{"formula": "Mg₄GeSiO₈", "sg": "P3m1, trigonal", "case": "neutral O monovacancy (site 4 of 4), 28-atom supercell, elemental reference states", "xc": "MACE-MPA-0 (machine-learned potential)", "formation energy [eV]": 4.5}
{"formula": "CuAu-I GaAlAs₂", "case": "neutral Ga monovacancy, 32-atom supercell, elemental reference states", "xc": "DFT-LDA", "remark": "doubtful: it includes the strain energy of another functional's geometry", "formation energy [eV]": 4.0}
{"formula": "TiMoTe₄", "sg": "P6̄m2, hexagonal", "case": "neutral F interstitial defect, 24-atom supercell at +1.5% equibiaxial strain parallel to (0001), pure elements as reservoirs", "xc": "rev-vdW-DF2", "formation energy [eV]": -2.8}
{"formula": "In4P3As", "sg": "Amm2", "case": "neutral P-on-As antisite, 32-atom cell, from the pure elements", "xc": "r2SCAN+rVV10", "remark": "doubtful: it includes the strain energy of another functional's geometry", "formation energy [eV]": 0.0}